We ran DFT (r2SCAN) on the (111) surface plane of orthorhombic MoO$_3$ (molybdenum trioxide) in Cmcm (remark: perhaps lowered by a distortion) and found that its surface energy per unit area is 0.36 J/m2.
When the (112) surface plane of monoclinic Cs$_4$KSnWO$_3$F$_9$ in Pm is calculated with DFT (r2SCAN), the surface energy per unit area is 0.25 J/m2.
When the (010) surface plane of orthorhombic ordered CuSe$_{0.5}$S$_{0.5}$ in Pna2$_1$ is calculated with DFT (r2SCAN), the surface energy per unit area is 0.43 J/m2.
When the (100) surface plane of tetragonal Ti$_2$C (dititanium carbide) in I4$_1$/amd is calculated with DFT (r2SCAN), the surface energy per unit area is 1.95 J/m2.